Calculated properties

GGA-PBEsol run on Cu5Pt3 (P4/mmm) finished: formation enthalpy = -0.12 eV per atom
BEEF-vdW run on Zr2Co3NiSi4 (C222) (remark: doubtful: it includes the strain energy of another functional's geometry) finished: formation enthalpy = -0.76 eV per atom
r²SCAN run on ordered MgTe0.2Se0.8 (Immm) finished: formation enthalpy = -1.34 eV per atom
PET-OMat-S (machine-learned potential) run on AgHg2GaTe4 (I-42m) finished: formation enthalpy = -0.22 eV per atom
BEEF-vdW run on Zr5Bi (Cmmm) (remark: doubtful: it includes the strain energy of another functional's geometry) finished: formation enthalpy = -0.11 eV per atom
GGA-PBEsol run on CsInSe3 (Cc) finished: formation enthalpy = -0.70 eV per atom
r²SCAN run on PdAu5Ga2Bi2 (P3m1) (remark: doubtful: it includes the strain energy of another functional's geometry) finished: formation enthalpy = -0.04 eV per atom
PET-MAD-S 1.6 (machine-learned potential) run on MgHf4N5 (Immm) finished: formation enthalpy = -1.84 eV per atom
r²SCAN run on Sr2GeS4 (P2_1/m) finished: formation enthalpy = -1.64 eV per atom
optB88-vdW run on Pd2GaPb3 (Fmm2) (remark: doubtful: it includes the strain energy of another functional's geometry) finished: formation enthalpy = -0.19 eV per atom
AM05 run on Sr4MgZn3 (I41/amd) (remark: doubtful: it includes the strain energy of another functional's geometry) finished: formation enthalpy = -0.01 eV per atom
LAK run on NbCo3Si4 (R3) (remark: doubtful: it includes the strain energy of another functional's geometry) finished: formation enthalpy = -0.04 eV per atom
HSE run on Ge3SbO4F3 (R3) (remark: doubtful: it includes the strain energy of another functional's geometry) finished: formation enthalpy = -1.51 eV per atom
MACE-MPA-0 (machine-learned potential) run on VCrB4 (Pmma) finished: formation enthalpy = -0.55 eV per atom
GGA-PBEsol run on ordered Ge0.5Si0.5O2 (F-43m) finished: formation enthalpy = -2.18 eV per atom
WC run on Sc5In2N7 (C2/m), C2/m order with 33% unlike pairs (remark: doubtful: it includes the strain energy of another functional's geometry) finished: formation enthalpy = -1.43 eV per atom